First-principles data

MgBe2S3 (Cc), holes by HSE06 + SOC -> Seebeck coefficient S at T = 900 K and doping concentration 1e+18 cm⁻³ 753 μV K⁻¹, Seebeck coefficient S at T = 900 K and doping concentration 1e+19 cm⁻³ 555 μV K⁻¹, Seebeck coefficient S at T = 900 K and doping concentration 1e+20 cm⁻³ 359 μV K⁻¹, Seebeck coefficient S at T = 900 K and doping concentration 1e+21 cm⁻³ 176 μV K⁻¹
B20 RhGe, electrons as charge carriers by r2SCAN + SOC (remark: The undoped crystal's own electrons and holes change the coefficient by 10 μV/K or more up to 10²¹ per cm³ at 300 K, up to 10²¹ at 600 K and up to 10²¹ at 900 K, and the second set's often at heavier doping and lower temperature too. Those values, of which some even have their sign reversed, hang on the overlap, and on giving electrons and holes the same relaxation time. HSE06 gives these bands no gap) -> Seebeck coefficient S at T = 900 K and doping concentration 1e+18 cm⁻³ 19 μV K⁻¹, Seebeck coefficient S at T = 900 K and doping concentration 1e+19 cm⁻³ 19 μV K⁻¹, Seebeck coefficient S at T = 900 K and doping concentration 1e+20 cm⁻³ 15 μV K⁻¹, Seebeck coefficient S at T = 900 K and doping concentration 1e+21 cm⁻³ -28 μV K⁻¹
CaIn2P2 (R-3m, rhombohedral), electrons as charge carriers by HSE06 + SOC -> Seebeck coefficient S at T = 900 K and doping concentration 1e+18 cm⁻³ -633 μV K⁻¹, Seebeck coefficient S at T = 900 K and doping concentration 1e+19 cm⁻³ -440 μV K⁻¹, Seebeck coefficient S at T = 900 K and doping concentration 1e+20 cm⁻³ -259 μV K⁻¹, Seebeck coefficient S at T = 900 K and doping concentration 1e+21 cm⁻³ -121 μV K⁻¹
BaYAgTe3 (Cmcm, orthorhombic), hole transport by HSE06 + SOC -> Seebeck coefficient S at T = 900 K and doping concentration 1e+18 cm⁻³ 560 μV K⁻¹, Seebeck coefficient S at T = 900 K and doping concentration 1e+19 cm⁻³ 368 μV K⁻¹, Seebeck coefficient S at T = 900 K and doping concentration 1e+20 cm⁻³ 194 μV K⁻¹, Seebeck coefficient S at T = 900 K and doping concentration 1e+21 cm⁻³ 61 μV K⁻¹